Simulation summary

Crystal  Symmetry  Theory  Formation energy [eV/atom]
Sc5AlN6  No. 65  DFT-HSE06  -1.93
Sr2Ni3Pd3Sn  No. 1  DFT-HSE06  -0.33